Computed values

## AgCuAl₂S₄ (100) (space group #121), slab thickness = 13.3 Å
r²SCAN+D3(BJ)-ATM results
electron affinity (EA): 4.95 eV

## PbSn₅Se₆ (010) (space group #12), slab thickness = 12.7 Å
HSEsol+SOC results
electron affinity (EA): 4.01 eV

## Sr2LuNbO6 (space group P21/c), (010) surface, 11.6 Å film
SOGGA results
electron affinity (EA): 2.46 eV

## SnGe₂ (001) (space group #74), d_slab = 9.0 Å, hydrogen termination
HSE06 results
electron affinity (EA): 3.68 eV

## GeTe (space group R-3m), sheet, 1 layer
r²SCAN+rVV10 results
electron affinity (EA): 3.82 eV
experiment: GeTe (R3m): electron affinity = 4.2 eV (2e+20 carriers per cm³, from Al-Al2O3-GeTe junction, tunnelling)

## ordered Cd₀.₅Hg₀.₅S (110) (space group #122), slab thickness = 6.2 Å
HISS results
electron affinity (EA): 3.99 eV

## InSbSe (space group #6), nanosheet, 4 ML
HISS results
remark: doubtful
electron affinity (EA): 3.52 eV

## Ag2TeS (space group Cmc21), (110) surface, 4.1 Å film
PBEsol results
electron affinity (EA): 3.83 eV

## YbBr₂ (010) (space group #58), slab thickness = 16.9 Å
r2SCAN results
remark: 4f levels left out
electron affinity (EA): 2.57 eV

## ZnSiSb2 (space group I-42d), (110) surface, 8.5 Å film
MS1 results
electron affinity (EA): 4.49 eV

## GeSiC (110) (space group #109), slab thickness = 4.7 Å
r2SCAN results
electron affinity (EA): 3.23 eV

## Ga₂BAs₃ (100) (space group #119), slab thickness = 7.5 Å
r²SCAN+D3(BJ) results
electron affinity (EA): 4.48 eV